C5H12ClNO in P21/c by r2SCAN+rVV10 → effective electron mass in the b direction 2.5 mₑ, electron effective mass along a direction 4° from [10−1] 2.6 mₑ, electron effective mass along a direction 19° from [101] 7.2 mₑ
CaTiVO5 in C2/c, No. 15 by r2SCAN+U shifted to the HSE06 gap → n∞ 2.15, high-frequency dielectric constant 4.61, index of refraction n for 589 nm light 2.31, Δn (long-wavelength limit) 0.105, 589 nm birefringence 0.154, photon energy at which the direct absorption coefficient reaches 1 μm⁻¹ 2.18 eV